1. Ti4NbMoSi2 in Pm: DFT (PBEsol) formation energy per atom -0.50 eV per atom
2. Al₂O₆PbSn in Amm2, no. 38: r2SCAN meta-GGA formation energy per atom -2.30 eV per atom
3. HfPtSe₆Sn in R3, no. 146, ultrathin sheet, layer count 1: rVV10 formation energy per atom -0.49 eV per atom
4. CaZn₁₁ in I4₁/amd, no. 141: r2SCAN-L (remark: doubtful: it includes the strain energy of another functional's geometry) formation energy per atom -0.17 eV per atom
5. ordered CdI₁.₂₅Br₀.₇₅ in Pm, no. 6: r2SCAN+D3(BJ) formation energy per atom -1.06 eV per atom
6. Hf₅N₇NbTi in R3m, no. 160: DFT-LDA (remark: doubtful: it includes the strain energy of another functional's geometry) formation energy per atom -2.08 eV per atom
7. Ba₃O₆Ti₂ in I4/mmm, no. 139: HSE06 hybrid DFT (remark: doubtful: it includes the strain energy of another functional's geometry) formation energy per atom -2.91 eV per atom
8. Al₆Cu₃Sr₂ in P6̄2m, no. 189: r2SCAN+D3(BJ)-ATM formation energy per atom -0.23 eV per atom
9. NiPtSr₆ in P312, no. 149: r2SCAN+rVV10 formation energy per atom -0.24 eV per atom
10. GeLaNi in P4/nmm, no. 129: MACE-MPA-0 (machine-learned potential) formation energy per atom -0.69 eV per atom
11. W3S4TeSe in Imm2: PET-OMat-S (machine-learned potential) (remark: doubtful: it includes the strain energy of another functional's geometry) formation energy per atom -0.61 eV per atom
12. Ag₂Au₂BiSn in I4mm, no. 107: SevenNet-0 (machine-learned potential) formation energy per atom -0.08 eV per atom